WMoTe4 (Pm), -3% biaxial strain in the (001) plane, other dimensions held / PBE+D3(BJ) (remark: doubtful) / strain-induced change in total energy: 28.36 meV/atom
ordered Cd0.2Mg0.8O (I-4m2), -1.6% biaxial strain in the (001) plane / SCAN / CBM effective mass: 0.41 m_0
Fe2CoPt (Cmcm), +4.5% shear strain between [010] and [100] / DFT-LDA / near-Fermi-level density of states (DOS, window half-width ≈ 0.2 eV): 0.875 states/eV per atom / electron spin polarization in an energy window around EF: -44.93 % / largest local magnetic moment (spin contribution): 2.686 μB
NaLiAsPN4 (I-4), +1.5% uniaxial strain along [001] / DFT (PBEsol) (remark: doubtful) / harmonic mean of the directional hole effective masses: 1.429 m_0
ordered GeS0.5Se0.5, two-dimensional (2D) nanosheet / DFT (PBEsol) / calculated E_gap: 1.03 eV
barium iron tantalate (P4/mmm), -1.2% uniaxial strain along [100] / DFT (PBE) (remark: not the ground state) / near-Fermi-level density of states (DOS, window half-width ≈ 0.2 eV): 0.232 states/eV per atom / electron spin polarization in an energy window around EF: -57.36 % / largest local magnetic moment (spin contribution): 3.532 μB / strain-induced change in total energy: 1.653 meV/atom / σ (uniaxial, tension positive): -2.950 GPa
ordered Ta0.5Nb0.5C (P4/mmm), +1% biaxial strain in the (110) plane / optB88-vdW / near-Fermi-level density of states (DOS, window half-width ≈ 0.2 eV): 0.343 states/eV per atom / Fermi velocity averaged over the Fermi surface: 8.484 10⁵ m/s
TiMoCo2 (Cmmm) / DFT-LDA / near-Fermi-level density of states (DOS, window half-width ≈ 0.2 eV): 1.024 states/eV per atom / Fermi velocity averaged over the Fermi surface: 3.451 10⁵ m/s
NbWCN (Cm) / r²SCAN+SOC / calculated E_gap: 0.00 eV
GaAl2P3 (I-4m2) / PBE0@PBE / calculated E_gap: 2.89 eV
ordered Mg0.1Cd0.1Zn0.8Se (P3m1) / HSE06@PBE / calculated E_gap: 1.87 eV
GeSi2 (P3m1), +1% uniaxial strain along [0001] / GFN1-xTB (tight binding) / harmonic mean of the directional hole effective masses: 0.248 m_0 / strain-induced change in total energy: 0.903 meV/atom / σ (uniaxial, tension positive): 1.274 GPa
SnSe2O6 (Pa-3) / SevenNet-l3i5 (machine-learned potential) / average volume per atom: 16.7 A^3/atom
4H-ZnS (P63mc), -0.75% biaxial strain in the (0001) plane / DFT (PBE) / calculated E_gap: 2.07 eV [lab value: unstrained ZnS (4H, P63mc): band gap = 3.85 eV]
ordered IrNiGe0.75Si1.25 (Pm), +1.8% shear strain between [100] and [001] / DFT (PBEsol) / calculated E_gap: 0.00 eV
ordered Ta0.5Nb0.5VSi2 (Pmmm), at 4 GPa / PW91 / calculated E_gap: 0.00 eV